Computed values

AlBP2 [P-4m2] by GGA-PBEsol -> lowest zone-center optical phonon frequency (negative if imaginary) 179.7 1/cm
delafossite copper scandium oxide [R-3m] by GGA-PBEsol -> lowest zone-center optical phonon frequency (negative if imaginary) 133.8 1/cm, lattice contribution to the thermal conductivity normal to the c axis at 300 K 13.85 W/(m·K)